First-principles data

formula; symmetry; system; theory; work function Φ [eV]
HfZr5Si4; P4/m; (100) surface; r²SCAN; 3.59
Sc4Ni2In5; P2/m; (100) surface, no spin; r²SCAN; 4.39